{"compound": "the reactant complex of the gas-phase oxidative addition Ru(dmbd)(CO)2 + H2O → RuH(dmbd)(OH)(CO)2", "system": "singlet; dmbd: 2,3-dimethylbutadiene", "method": "ωB97X-D3(BJ)", "interatomic distance R(O-H) for the bond cleaved during the reaction [angstrom]": 0.97, "Mayer bond order of the O–H bond broken in the reaction": 0.96, "Ru–O distance (bond formed in the reaction) [angstrom]": 2.32, "Mayer bond order of the new Ru–O bond made by the reaction": 0.25, "Ru–H distance (bond formed in the reaction) [angstrom]": 2.70, "Mayer bond order of the new Ru–H bond made by the reaction": 0.00}
{"compound": "prereaction complex for gas-phase formation of RuH(CH3O)(CO)4 from Ru(CO)4 and CH3OH by oxidative addition (OA)", "system": "singlet state", "method": "ωB97X-D3(BJ)", "interatomic distance R(O-H) for the bond cleaved during the reaction [angstrom]": 0.96, "Mayer bond order of the O–H bond broken in the reaction": 0.96, "Ru–O distance (bond formed in the reaction) [angstrom]": 2.38, "Mayer bond order of the new Ru–O bond made by the reaction": 0.21, "Ru–H distance (bond formed in the reaction) [angstrom]": 2.86, "Mayer bond order of the new Ru–H bond made by the reaction": 0.00}
{"compound": "vapor-phase conversion of MoCl4 into MoH(OH)Cl4 via H2O oxidative addition", "method": "ωB97X-D3(BJ)", "internuclear distance R(O-H) of the ruptured bond in the reaction product [angstrom]": 3.17, "O–H Mayer bond order in the product (broken bond)": 0.00, "d(Mo–O) of the new bond in the product [angstrom]": 1.83, "product Mayer bond order for the newly created Mo–O bond": 1.23, "d(Mo–H) of the new bond in the product [angstrom]": 1.62, "product Mayer bond order for the newly created Mo–H bond": 0.83}
{"compound": "gas-phase oxidative addition MoCp2 + H2O → MoHCp2(OH)", "method": "ωB97X-D3(BJ)", "internuclear distance R(O-H) of the ruptured bond in the reaction product [angstrom]": 2.42, "O–H Mayer bond order in the product (broken bond)": 0.00, "d(Mo–O) of the new bond in the product [angstrom]": 2.04, "product Mayer bond order for the newly created Mo–O bond": 0.85, "d(Mo–H) of the new bond in the product [angstrom]": 1.66, "product Mayer bond order for the newly created Mo–H bond": 0.84}
{"compound": "the reactant complex of the gas-phase oxidative addition Ir(acac)(CO) + CH3OH → IrH(CH3O)(acac)(CO)", "system": "singlet; acac: acetylacetonate", "method": "ωB97X-D3(BJ)", "interatomic distance R(O-H) for the bond cleaved during the reaction [angstrom]": 0.97, "Mayer bond order of the O–H bond broken in the reaction": 0.93, "Ir–O distance (bond formed in the reaction) [angstrom]": 2.11, "Mayer bond order of the new Ir–O bond made by the reaction": 0.40, "Ir–H distance (bond formed in the reaction) [angstrom]": 2.48, "Mayer bond order of the new Ir–H bond made by the reaction": 0.00}
{"compound": "TS for gas-phase activation of H2O by IrCl(CO)2 via oxidative addition to form IrH(OH)Cl(CO)2", "system": "via the spin-singlet route", "method": "ωB97X-D3(BJ)", "breaking O–H bond length [angstrom]": 1.51, "bond order (Mayer) of the O–H bond undergoing cleavage": 0.29, "r(Ir–O) for the bond being formed [angstrom]": 2.02, "MBO of the forming Ir–O bond": 0.67, "r(Ir–H) for the bond being formed [angstrom]": 1.60, "MBO of the forming Ir–H bond": 0.71}
{"compound": "gaseous H2O", "method": "PBE0-D3(BJ)", "d(O-H) [angstrom]": 0.96}
{"compound": "gas-phase abstraction from SiH2Cl2 by OH to form SiHCl2 and H2O", "method": "ωB97X-D3(BJ)", "length of the newly formed O–H bond in the second product [angstrom]": 0.96, "MBO(O–H) for the new bond in the second product": 1.00, "Hirshfeld atomic charge of O in the second reaction product [e]": -0.33}